Computed values

- Li2NbReAl2 (space group No. 129), without spin polarization: r2SCAN bulk modulus B_0 37 GPa